Computed values

low-density amorphous InGaZnO₄ (4.75 g/cm³), Ga atom (with a share of the trapped electrons; neighbours O at 1.84, 1.88 and 1.88 Å; nearest metal In at 2.64 Å; 4.38 Å from the defect) at an O vacancy holding one H (charge -1; as H on metal; the missing O was bonded to 1 In, 1 Ga and 2 Zn; nearest metals Zn at 1.7 Å, Ga at 2.0 Å, Zn at 2.3 Å, In at 2.5 Å and Zn at 3.2 Å); HSE06 on r2SCAN geometries (remark: such values missed their lab check; a learned potential made the glass; it may ionize in a larger cell; metals trap two of the electrons, and in HSE06 such forms are almost never as stable as charge +1); ⁷¹Ga QCC (C_Q): 10.1 MHz; quadrupole asymmetry parameter η: 0.68